{"formula": "Mn2Pd", "sg": "#63", "xc": "DFT (r2SCAN)", "density [g/cc]": 8.05, "E_hull (compound itself excluded from the hull) [meV atom⁻¹]": 20, "atomization energy per atom [eV per atom]": 3.86, "total DOS at the Fermi energy [per eV per atom]": 0.63}
{"formula": "Na6Co2O5", "sg": "#136", "xc": "r²SCAN+U", "density [g/cc]": 2.92, "E_hull (compound itself excluded from the hull) [meV atom⁻¹]": 49}
{"formula": "Sc2Pd5Bi3", "sg": "#7", "xc": "r²SCAN+rVV10", "density [g/cc]": 9.98, "E_hull (compound itself excluded from the hull) [meV atom⁻¹]": 77, "atomization energy per atom [eV per atom]": 4.45, "total DOS at the Fermi energy [per eV per atom]": 0.37}
{"formula": "In3Ge2", "sg": "#166", "xc": "DFT (r2SCAN)", "density [g/cc]": 6.12, "atomization energy per atom [eV per atom]": 2.95, "total DOS at the Fermi energy [per eV per atom]": 0.29}
{"formula": "YMo2Mn", "sg": "P21/m", "xc": "DFT (r2SCAN)", "density [g/cc]": 7.01, "E_hull (compound itself excluded from the hull) [meV atom⁻¹]": 100, "atomization energy per atom [eV per atom]": 4.59, "total DOS at the Fermi energy [per eV per atom]": 0.75}
{"formula": "HfCuIn", "sg": "#216", "xc": "DFT-PBEsol", "density [g/cc]": 10.34, "E_hull (compound itself excluded from the hull) [meV atom⁻¹]": 61, "total DOS at the Fermi energy [per eV per atom]": 0.12}
{"formula": "Mg5Ta3N8", "sg": "#166", "xc": "DFT (r2SCAN)", "density [g/cc]": 7.78, "E_hull (compound itself excluded from the hull) [meV atom⁻¹]": 36, "atomization energy per atom [eV per atom]": 5.72, "total DOS at the Fermi energy [per eV per atom]": 0.16}
{"formula": "CaZr5C3", "sg": "#13", "xc": "DFT (r2SCAN)", "density [g/cc]": 5.25, "E_hull (compound itself excluded from the hull) [meV atom⁻¹]": 59, "total DOS at the Fermi energy [per eV per atom]": 0.45}